Calculated properties

## GB diffusion of Ti in fcc Ir, Σ9 (221)[1-10] symmetric tilt boundary
RPBE results
remark: the same calculation in r2SCAN missed its lab check
segregation energy relative to the most stable site in bulk Ir (negative = favourable): -0.20 eV